Simulation summary

When W3MoS4Se4 in No. 187 is calculated with MACE-MPA-0 (machine-learned potential) (remark: doubtful: it includes the strain energy of another functional's geometry), the E_f is -0.67 eV/atom. We ran r²SCAN on W3SnSe6Te2 in No. 187 (remark: doubtful: it includes the strain energy of another functional's geometry) and found that its E_f is -0.27 eV/atom. We ran PBE+D3(BJ) on SnReS2Se2 in No. 156 and found that its E_f is -0.16 eV/atom. When Mn3FeNi12 in P4/mmm is calculated with RPBE (remark: doubtful: it includes the strain energy of another functional's geometry), the E_f is -0.04 eV/atom.